Simulation summary

compound	symmetry	system	theory	adsorption energy of OH by HSE06 [eV]
K₂Nb₄Mo₂O₁₇	P3̄m1	(0001)-oriented surface, slab: large	the study of adsorption in HSE06 (starting from r2SCAN's structures)	2.62
AlCrO₃	R3̄	(011̄2)-oriented surface, slab: large	the study of adsorption in HSE06 (starting from r2SCAN's structures)	1.21
GaAlO₃	R3̄	(0001)-oriented surface, slab: large	the study of adsorption in HSE06 (starting from r2SCAN's structures)	1.75
rhombohedral BiAlO₃	R3c	(112̄0)-oriented surface, slab: large	the study of adsorption in HSE06 (starting from r2SCAN's structures)	1.46
Bi₂CuO₄	P4/ncc	(001)-oriented surface, slab: large	the study of adsorption in HSE06 (starting from r2SCAN's structures)	1.50
NiGeO3	R-3	(0001) surface, slab: large	the study of adsorption in HSE06 (starting from r2SCAN's structures)	1.41
kyawthuite (BiSbO₄)	-	(100)-oriented surface, slab: large	the study of adsorption in HSE06 (starting from r2SCAN's structures)	2.40
Sc3InO6	Pcca	(011) surface	the study of adsorption in HSE06 (starting from r2SCAN's structures)	1.14
BiFeO₃	Pcca	(101)-oriented surface, slab: large	the study of adsorption in HSE06 (starting from r2SCAN's structures)	1.41
Bi₂Ga₄O₉	Pbam	(001)-oriented surface, slab: large	the study of adsorption in HSE06 (starting from r2SCAN's structures)	2.22
hafnon (HfSiO₄)	-	(100)-oriented surface, slab: large	the study of adsorption in HSE06 (starting from r2SCAN's structures)	2.21
SrCu₂O₄	I4₁/amd	(001)-oriented surface, slab: large	the study of adsorption in HSE06 (starting from r2SCAN's structures)	2.24
α-Al₂O₃	-	(0001)-oriented surface, slab: large	the study of adsorption in HSE06 (starting from r2SCAN's structures)	1.37
KNb3Mo2O14	R-3m	(0001) surface, slab: large	the study of adsorption in HSE06 (starting from r2SCAN's structures)	2.65